optB88-vdW predicts that Al on the Ge site (Al_Ge) in kesterite-type Cu2ZnGeTe4 (1-in-5 replacement) has a calculated E_gap (HOMO-LUMO) of 0.000 eV.
r2SCAN+D3(BJ)-ATM predicts that Mo substituting for Nb (site 2 of 4) in VNb4O12 (P1) (1 in 8) has a calculated E_gap (HOMO-LUMO) of 0.589 eV.
PBEsol0 gives a neutral O vacancy (V_O) (next to 2 Fe and 2 Ti) in FeTi2O5 (#63) (supercell of 48 atoms) a calculated E_gap (HOMO-LUMO) of 0.579 eV and a largest single-site spin moment (m_max) of 3.529 Bohr magnetons.
LAK gives a neutral Sn vacancy (V_Sn) (next to 3 Si and 1 Sn) in Si7Ge4Sn3 (#8) (supercell of 42 atoms) a calculated E_gap (HOMO-LUMO) of 0.000 eV.
GGA-PBEsol predicts that Ge substituting for In (site 4 of 5) in In7GaP6Sb2 (Cm) (1 in 14) has a calculated E_gap (HOMO-LUMO) of 0.000 eV.
GW (G0W0 from r2SCAN) predicts that O substituting for F in KBrF4 (I4/mcm) (1 in 16) has a calculated E_gap (HOMO-LUMO) of 4.806 eV.
HSE gives As on the N site (As_N) (site 6 of 8) in ordered Ga0.25Al0.75N (#160) (As doping level: 12.5%) a calculated E_gap (HOMO-LUMO) of 0.000 eV.
GGA-PBEsol gives Pb on the In site (Pb_In) in In2Ga2PAs3 (#38) (1-in-8 replacement) a calculated E_gap (HOMO-LUMO) of 0.000 eV.
HSE gives Ag substituting for Cu in CuF3 (P6322) (1 in 6) a calculated E_gap (HOMO-LUMO) of 0.000 eV.
r²SCAN predicts that a neutral In antisite on the As site (In_As) (site 4 of 7) in In5Ga2As7 (#1) (supercell of 28 atoms) (remark: doubtful: the moment doesn't fit the electron count, so bands are partly filled on this k-mesh) has a calculated E_gap (HOMO-LUMO) of 0.000 eV.
GAM predicts that Sn on the As site (Sn_As) (next to 4 Al) in InAl3As2Sb2 (#156) (1-in-8 replacement) has a calculated E_gap (HOMO-LUMO) of 0.000 eV.
HSE predicts that N on the P site (N_P) in In6PAs2Sb3 (#156) (1-in-4 replacement) has a calculated E_gap (HOMO-LUMO) of 0.084 eV.
r²SCAN gives a neutral Ga vacancy (V_Ga) (site 4 of 6) in Ga6Al2N3As5 (#1) (supercell of 32 atoms) a calculated E_gap (HOMO-LUMO) of 0.000 eV.
rev-vdW-DF2 gives Ga6As5Sb (#6) a calculated E_gap (HOMO-LUMO) of 0.072 eV.
BLYP gives Sc on the Hf site (Sc_Hf) (14-fold site) in Ti2Ni-type Hf2Pt (1-in-16 replacement) a calculated E_gap (HOMO-LUMO) of 0.000 eV.
r²SCAN gives Ta on the Mo site (Ta_Mo) (site 2 of 3) in Mo3S5Se (#156) (1-in-12 replacement) a calculated E_gap (HOMO-LUMO) of 0.000 eV.